gaseous CrO(NH2NH)(OH)Cl2 by PBE0-D3(BJ)//ωB97X-D3(BJ) (remark: spin-contaminated; hybrids probably favor this open-shell state too much) -> spin-state energy of the triplet with respect to the singlet 2.4 kJ mol⁻¹